Calculated properties

Crystal  Space group  Theory  Remark  Result  experiment
tetragonal Ca4Zn  I4/m, No. 87  PET-OMAD-S (machine-learned potential)  -  elastic constant C11 22.52 GPa; elastic constant C12 22.21 GPa; elastic constant C13 15.06 GPa; elastic constant C33 47.15 GPa; elastic constant C44 13.01 GPa  -
orthorhombic hafnium oxide (HfO2)  Pmn2_1, No. 31  r2SCAN  -  a-axis lattice constant 3.423 Å; lattice parameter b 5.161 Å; cell parameter along the c axis 3.785 Å; calculated density 10.46 g/cm³; mean nearest-neighbour distance 2.073 Å  HfO2 (phase not stated): density 10.2 g/cm³
cubic HfV3C4  Pm-3m, No. 221  r2SCAN  without LO-TO splitting  highest-frequency Γ mode without LO–TO splitting 801 cm⁻¹  -
trigonal NiPd3In2  P-3m1, No. 164  PBEsol  -  E_form -0.36 eV/atom  -